{"compound": "CoS2O6F2 (cobalt(II) fluorosulfate)", "space_group": "P-3", "system": "neutral sulfur self-interstitial, 33-atom supercell", "method": "r²SCAN", "cell spin magnetic moment [μB]": 9, "largest on-site spin moment [μB]": 2.667}
{"compound": "TaS2H", "space_group": "R3m", "system": "phosphorus dopant on a sulfur site (site 1 of 2), 1 out of 14", "method": "r²SCAN+D3(BJ)", "cell spin magnetic moment [μB]": 1, "largest on-site spin moment [μB]": 0.250}
{"compound": "Ga3AlN3P", "space_group": "R3m", "system": "carbon dopant on a nitrogen site, 1 out of 12", "method": "r²SCAN+D4", "cell spin magnetic moment [μB]": 1, "largest on-site spin moment [μB]": 0.375}
{"compound": "Zn3Mo2O9", "space_group": "P21/m", "system": "arsenic dopant on an oxygen site (site 7 of 7), 1 out of 18", "method": "r²SCAN+rVV10", "cell spin magnetic moment [μB]": 1, "largest on-site spin moment [μB]": 0.364}
{"compound": "ScHf2NbO8", "space_group": "I-4", "system": "neutral vacant oxygen site (3-fold site), 24-atom supercell", "method": "PBEsol", "cell spin magnetic moment [μB]": 2, "largest on-site spin moment [μB]": 0.786}
{"compound": "InGeI3", "space_group": "Cmcm", "system": "Mn substituting for In, 1 in 6", "method": "r²SCAN", "remark": "doubtful: the moment doesn't fit the electron count, so bands are partly filled on this k-mesh", "cell spin magnetic moment [μB]": 5, "largest on-site spin moment [μB]": 4.545}
{"compound": "Ca5VO6", "space_group": "C2/m", "system": "N substituting for O (site 1 of 2), 1 in 24", "method": "PBEsol", "remark": "not the ground state", "cell spin magnetic moment [μB]": 11, "largest on-site spin moment [μB]": 2.231}
{"compound": "zircon-type lanthanum vanadate", "system": "platinum dopant on a vanadium site, x_Pt = 25%", "method": "r²SCAN+SOC", "cell spin magnetic moment [μB]": 1.044, "largest on-site spin moment [μB]": 0.468, "maximum absolute local orbital moment [μB]": 0.386}
{"compound": "Cd2SeTe", "space_group": "Pmc21", "system": "arsenic dopant on a selenium site, 1 out of 8", "method": "r²SCAN", "remark": "doubtful", "cell spin magnetic moment [μB]": 0.257, "largest on-site spin moment [μB]": 0.067}
{"compound": "Mg3BN3", "space_group": "P63/mmc", "system": "Fe substituting for Mg (4-fold site), 1 in 18", "method": "PBEsol+SOC", "cell spin magnetic moment [μB]": 4.059, "largest on-site spin moment [μB]": 3.277, "maximum absolute local orbital moment [μB]": 0.273}
{"compound": "GaAl3BAs5", "space_group": "R3m", "system": "Zn substituting for Ga, 1 in 4", "method": "HSE06", "remark": "doubtful", "cell spin magnetic moment [μB]": 0.000, "largest on-site spin moment [μB]": 0.000}
{"compound": "In3Ga3B2As8", "space_group": "Pm", "system": "silicon dopant on an indium site (site 1 of 3), 1 out of 6", "method": "PBEsol", "remark": "doubtful", "cell spin magnetic moment [μB]": 0.175, "largest on-site spin moment [μB]": 0.029}
{"compound": "Pt12Ni3Cu", "space_group": "P4/mmm", "system": "Ag substituting for Pt (site 3 of 5), 8.33% Ag", "method": "AM05", "remark": "doubtful", "cell spin magnetic moment [μB]": 3.129}
{"compound": "thortveitite (scandium disilicate)", "space_group": "C2/m", "system": "zinc dopant on a scandium site, 1 out of 6", "method": "LDA", "cell spin magnetic moment [μB]": 0.993, "largest on-site spin moment [μB]": 0.095}
{"compound": "perovskite yttrium scandate", "system": "gold dopant on a scandium site, 1 out of 8", "method": "r²SCAN", "cell spin magnetic moment [μB]": 2, "largest on-site spin moment [μB]": 0.904}
{"compound": "ScAgV2O7", "space_group": "C2", "system": "tungsten dopant on a vanadium site, 1 out of 6", "method": "r²SCAN", "cell spin magnetic moment [μB]": 1, "largest on-site spin moment [μB]": 0.657}
{"compound": "Ga5Al3P8", "space_group": "Pm", "system": "neutral vacant aluminum site (site 1 of 3), 32-atom supercell", "method": "PBEsol", "remark": "doubtful", "cell spin magnetic moment [μB]": 0.459, "largest on-site spin moment [μB]": 0.146}
{"compound": "spinel FeV2O4", "system": "titanium dopant on a vanadium site, 1 out of 8", "method": "HISS", "cell spin magnetic moment [μB]": 1, "largest on-site spin moment [μB]": 3.392}
{"compound": "Sc2MnS4", "space_group": "C2/m", "system": "nitrogen dopant on a sulfur site (4-fold site), 1 out of 16", "method": "LDA", "cell spin magnetic moment [μB]": 0.955, "largest on-site spin moment [μB]": 4.531}
{"compound": "Sn3PtS7Se", "space_group": "Cm", "system": "indium dopant on a tin site (next to 6 S), 1 out of 6", "method": "r²SCAN", "remark": "doubtful", "cell spin magnetic moment [μB]": 0.906, "largest on-site spin moment [μB]": 0.200}
{"compound": "CsLiMnTe2", "space_group": "I-4m2", "system": "copper dopant on a manganese site, 1 out of 5", "method": "r²SCAN+rVV10", "remark": "not the ground state", "cell spin magnetic moment [μB]": 19, "largest on-site spin moment [μB]": 4.454}
{"compound": "wolframite-type magnesium molybdate", "system": "zirconium dopant on a molybdenum site, x_Zr = 25%", "method": "HLE17", "cell spin magnetic moment [μB]": 2, "largest on-site spin moment [μB]": 0.737}
{"compound": "BaCa2MgSi2O8", "space_group": "P-3", "system": "sodium dopant on a calcium site, 1 out of 6", "method": "mBJ", "cell spin magnetic moment [μB]": 1, "largest on-site spin moment [μB]": 0.276}
{"compound": "CoIn", "space_group": "P6/mmm", "system": "magnesium dopant on an indium site (site 2 of 2), 1 out of 18", "method": "r²SCAN", "remark": "doubtful", "cell spin magnetic moment [μB]": 28.89}
{"compound": "rock salt tin selenide", "system": "iridium dopant on a tin site, 1 out of 16", "method": "LDA", "remark": "doubtful: the moment doesn't fit the electron count, so bands are partly filled on this k-mesh", "cell spin magnetic moment [μB]": 0.659, "largest on-site spin moment [μB]": 0.158}
{"compound": "Al6P3AsSb2", "space_group": "P3m1", "system": "Hg substituting for Al (site 4 of 6), 1 in 18", "method": "WC", "remark": "doubtful: the moment doesn't fit the electron count, so bands are partly filled on this k-mesh", "cell spin magnetic moment [μB]": 0.556, "largest on-site spin moment [μB]": 0.115}
{"compound": "PBr5 (phosphorus pentabromide)", "space_group": "Pbcm", "system": "neutral vacant phosphorus site, 48-atom supercell", "method": "PBEsol", "cell spin magnetic moment [μB]": 1, "largest on-site spin moment [μB]": 0.227}
{"compound": "hexagonal perovskite Ba5Ta4O15", "system": "tin dopant on a tantalum site (3-fold site), 1 out of 4", "method": "PBEsol", "cell spin magnetic moment [μB]": 1, "largest on-site spin moment [μB]": 0.312}
{"compound": "PtS", "space_group": "P42/mmc", "system": "Ge substituting for S, 1 in 16", "method": "r²SCAN", "cell spin magnetic moment [μB]": 1.998, "largest on-site spin moment [μB]": 0.200}
{"compound": "wolframite-type NiMoO4", "space_group": "P2/c", "system": "Ta substituting for Mo, 1 in 4", "method": "AM05", "remark": "doubtful", "cell spin magnetic moment [μB]": 7.072}
{"compound": "alpha-MoO3", "space_group": "Pnma", "system": "Li substituting for Mo, 25% Li", "method": "rVV10", "cell spin magnetic moment [μB]": 3, "largest on-site spin moment [μB]": 0.768}
{"compound": "SnSi6", "space_group": "C2/m", "system": "neutral Si vacancy (site 2 of 6), 42-atom cell", "method": "PBEsol", "remark": "doubtful", "cell spin magnetic moment [μB]": 0.157, "largest on-site spin moment [μB]": 0.023}